Simulation summary

With rev-vdW-DF2, we obtain for SiI3N(C(CH3)(NCH3))(CH3) adsorbed on Ru/Si-terminated CsCl-type RuSi(110) (remark: this method missed its lab check on binding energies; a lower, chelated state may have been missed) a ΔG_ads (harmonic approximation, 200 °C, 10 Pa) of 0.48 eV, a ΔG_ads (harmonic approximation, 300 °C, 10 Pa) of 0.81 eV and a ΔG_ads (harmonic approximation, 400 °C, 10 Pa) of 1.14 eV. With r2SCAN on HSE06 geometries, we obtain for a defect pair of a substitutional Pt atom and an interstitial C atom (Pt_Si–C_i) in diamond cubic Si (charge -1, spin 1/2, about Cs symmetry, nucleus: Si with 4 Si at 2.30 to 2.36 Å, 3.36 Å from the atom with the most spin, mean of 2 alike) an atomic spin population (Voronoi partitioning) of 0.027 electrons. Calculations on c-[C(CH(CH3)2)CH(O)CHC(CH2)CHCH]* → c-[C(C(CH3)2)CH(O)CHC(CH2)CHCH]* + H* on Ru(0001) with RPBE//rev-vdW-DF2 (remark: not checked against measurements) yield an energy of reaction with all species adsorbed separately of 0.30 eV. With PBEsol ΔSCF on r2SCAN+rVV10 geometries, we obtain for a Si atom (bonded to 2 H and 2 Cl, and to O of the surface) of intact adsorbed SiH2Cl2 on hydroxylated α-Al2O3(0001) surface with 15.3 bridging OH groups per nm² (adsorbed at a surface density of 0.73 × 10¹⁴ per cm²) (remark: its lab check passed, but had no case like this; a bond of the surface opens) a Si 2p3/2 core-level binding energy (CLBE, from the surface's pre-adsorption vacuum level, aligned to one measured peak) of 106.19 eV. Calculations on an O atom (bonded to 1 Ga and 2 Zn; 2.81 Å from the defect) at an O vacancy holding one H (charge +1; as H on metal; the missing O was bonded to 1 In, 1 Ga and 2 Zn; nearest metals Ga at 1.9 Å, Zn at 2.3 Å, Zn at 2.4 Å, In at 2.5 Å and Zn at 3.2 Å) in amorphous InGaZnO4 with r2SCAN meta-GGA (remark: not checked against measurements; a learned potential made the glass; without the cell's charged background, about 0.2 eV higher per unit of positive charge; with the core hole its sign may differ) yield an initial-state chemical shift of the O 1s binding energy from its mean in the defect-free film of -0.59 eV and an O 1s binding energy shift in the initial-state approximation, relative to the same atom without the defect of 0.14 eV. Calculations on an N atom (in C9H17N2Zr; bonded to 2 C and Zr; accepting an H bond from N; one of 2 alike) of the adsorbed product of the step N-H* + ZrCp(NMe2)3 → N-Zr(C5H5)(NMe2)2* + HNMe2 on β-Si3N4(0001) with 6.0 NH2 and 6.0 NH per nm² (coverage 0.67 per nm²) with r2SCAN ΔSCF on r2SCAN+rVV10 geometries (remark: its lab check passed, but had no case like this; the product may have lower forms) yield a N 1s core-level binding energy (CLBE, from the surface's pre-adsorption vacuum level, aligned to one measured peak) of 401.86 eV, a nitrogen 1s core-electron binding energy shift (ΔCEBE) from the same level in the substrate of 1.44 eV, a N 1s CLS in the initial-state approximation, relative to the substrate peak of 1.22 eV and a final-state term of ΔEB(N 1s) relative to the substrate peak of 0.22 eV. With LAK on r2SCAN geometries, we obtain for an In atom (bonded to 6 O; 2.68 Å from the defect) at interstitial H (charge +1; as a hydroxyl; nearest metals Zn at 2.3 Å, Zn at 2.5 Å, Zn at 2.5 Å, In at 2.6 Å and In at 2.7 Å) in amorphous In-Ga-Zn oxide (In:Ga:Zn = 3:1:2) (remark: such values missed their lab check, which had only other elements; a learned potential made the glass) a QCC C_Q for In-115 of -105 MHz. Calculations on a pair of neutral Be and Ti atoms in vacuum (lowest-energy state found, ratio of the interatomic potential to the unscreened nuclear repulsion) with scalar-relativistic r2SCAN (remark: not checked against measurements; r2SCAN's free Ti atom has a configuration that isn't the lowest in CCSD(T)) yield a screening function φ(0.6 Å) of 0.0692, a screening function φ(0.7 Å) of 0.0494, a screening function φ(0.8 Å) of 0.0340, a screening function φ(0.9 Å) of 0.0229, a screening function φ(1 Å) of 0.0155 and a screening function φ(1.1 Å) of 0.0107. With r2SCAN meta-GGA, we obtain for Al3Sc (Pm-3m) (remark: not checked against measurements) an area-normalised bulk conductance in the ballistic limit ([10-1] direction, 300 K) of 0.571 ×10¹⁵ S/m². Calculations on the surface step RhH(CO)2* + H* → Rh(CO)2* + H2* on the Al/Rh-terminated (110) face of RhAl with rev-vdW-DF2 (remark: this method puts whole depositions too far uphill) yield an energy of reaction with all species adsorbed separately of 0.03 eV. With DFT (PBEsol), we obtain for Yb-doped orthorhombic Pbcn HfO2 with 6.25% of cation sites doped and charge-compensating O vacancies on 1.56% of O sites (unstressed, disorder represented by a single Hf30Yb2O63 quasirandom cell) (remark: not checked against measurements; 4f levels left out) a computed energy gap (counting any defect levels) of 3.70 eV. Calculations on the reaction Rh(C2H4)2(Cp)* → Rh(cyclo[CCHCHCHCH])(C2H4)2* + H* on Rh(111) precovered with 5.1 O per nm² (simulation cell of 1.57 nm² in the surface plane) with harmonic transition-state theory on rev-vdW-DF2 (remark: this method missed its lab check on clean surfaces' barriers; any barrier to entering the layer is left out; may be too fast, as any rise to the separated fragments isn't counted) yield a base-10 logarithm of the reaction probability per incident gas molecule at 300 °C, if not blocked by the layer of 0.0. With r2SCAN+rVV10, we obtain for AlCl3 adsorbed on Ge(100)-(2×1), with one SH and one H on each dimer, and every SH on the same side of the row (coverage 0.78 per nm², intact) (remark: not checked against measurements) a binding energy relative to ½ Al2Cl6 (negative = more stable than ½ Al2Cl6) of -0.62 eV. Calculations on an O atom (neighbours Ga at 1.80 Å (which has 4 O), In at 2.16 Å (6 O), In at 2.18 Å (5 O); 2.98 Å from the defect) at an O vacancy (charge +2; the missing O was bonded to 2 In and 1 Ga; nearest metals In at 2.5 Å, In at 2.6 Å, Ga at 2.9 Å, Ga at 3.1 Å and In at 3.5 Å) in a-InGaO (In:Ga = 3:1) (convolved with a 1 eV broadening function, energies calibrated on the observed peak of ZnO) with LAK with a full core hole on r2SCAN geometries (remark: not checked against measurements; a learned potential made the glass) yield an absolute height of the 1st of 4 peaks in the oxygen K-edge absorption spectrum of 0.99 Mb, an O K-edge XAS peak cross-section (peak 2 of 4) of 0.72 Mb, a maximum cross-section of the 3rd of 4 peaks in the O K-edge absorption spectrum of 0.69 Mb and an O K-edge absorption cross section at the 4th of 4 peaks of 0.70 Mb. With transition-state theory on optB88-vdW//r2SCAN+rVV10, we obtain for the reaction Hf(NMe2)4 → C8H23HfN4* + H* (by C-H scission; Hf(NMe2)4 = tetrakis(dimethylamido)hafnium) at a full inhibitor layer of methanesulfonic acid (bound by MeSO3H → CH3SO3* + ½ H2; 5.4 per nm²), less one molecule per cell, on bare Cu(111) (1.48 nm² cell, gas at 10 Pa) (remark: not checked against measurements; an unconfirmed saddle; assumes that the H is carried off; the inhibitors move aside, over an unknown barrier; the reference layer relaxed to a lower form; with estimated vibrations) a log10 of the net turnover frequency in s⁻¹ at 150 °C, neglecting competing reactions of 4.1, a log10 of the net turnover frequency in s⁻¹ at 250 °C, neglecting competing reactions of 3.9 and a log10 of the net turnover frequency in s⁻¹ at 350 °C, neglecting competing reactions of 2.8. Calculations on atomic Cl on the stepped Ir(211) surface (1.4 chlorine atoms per square nanometre, energetically most favourable site) with rev-vdW-DF2 yield a Cl z-coordinate relative to the top atoms of the clean slab (positive towards vacuum) of 1.93 angstrom, a shortest Cl–Ir distance of 2.38 angstrom and a Bader charge on Cl of -0.33 e.